Calculated properties

Task: estimate the r2SCAN+rVV10 result for Rb₂RuTaO₆ (space group Imma).
Answer: formation energy from the elements -2.12 eV per atom

Task: estimate the r2SCAN+U result for Y2Mn3O6 (space group C2/m).
Answer: formation energy from the elements -2.79 eV per atom

Task: estimate the PBE result for Li₈Al₃Si₅ (space group P4̄3m).
Answer: formation energy from the elements -0.04 eV per atom

Task: estimate the PBE result for CePtSi (space group I41md).
Answer: formation energy from the elements -1.10 eV per atom